Simulation summary

- MgCN₂ (magnesium cyanamide) (I4̄2d): DFT-r2SCAN calculated band gap 4.3 eV
- Cs₂Ag₄CdFe₆F₂₆ (C2/m): DFT-r2SCAN (remark: the magnetic order is undecided) largest atomic moment 3.94 μB, magnetisation 0.00 T, lead of parallel spins over the best other order -78 meV per magnetic atom
- Co₂NbSi (I4/mmm): DFT-r2SCAN largest atomic moment 1.46 μB, magnetisation 0.69 T, size of the spin polarisation at Fermi level 97 %, lead of parallel spins over the best other order 77 meV per magnetic atom
- In2HfGeTe6 (P-62m): r2SCAN+rVV10 net magnetic moment 0.0 μB/atom
- MnFeSe2I (P21/c): r2SCAN+rVV10 net magnetic moment 0.0 μB/atom
- CsSr4YAs4 (P21/c): DFT-r2SCAN volume 33 Å³/atom
- ZnGa₂GeP₄ (I4̄), start: r²SCAN: GW (G0W0 from r2SCAN) calculated band gap 1.8 eV
- β-nickel(II) sulfide: r2SCAN+rVV10 (remark: the magnetic order is undecided) largest atomic moment 0.30 μB, magnetisation 0.00 T, size of the spin polarisation at Fermi level 0.00 %, lead of parallel spins over the best other order -1.1 meV per magnetic atom; vs experiment: NiS (hexagonal, P63/mmc): ordered moment 1.7 μB (for Ni, neutron diffraction)
- HgSnBi2 (R-3m): r2SCAN+rVV10 bulk modulus 55 GPa
- Mn₃InAl₅ (Cmcm): DFT-r2SCAN formation energy -0.1 eV/atom
- V₉Cr₃Ni₄ (P4̄2m): DFT-PBEsol density 7.37 g/cm³, energy above competing phases 55 meV/atom, states at Fermi level 1.48 per eV per atom
- Ti₃Ga₁₃Si₆ (Cmmm): the learned potential PET-MAD, at its own relaxed structure and not DFT's volume in a learned potential, at its own relaxed structure 17.53 Å³ per atom, formation energy in a learned potential, at its own relaxed structures -0.172 eV per atom, energy above rivals in a learned potential, at its own relaxed structures 53 meV per atom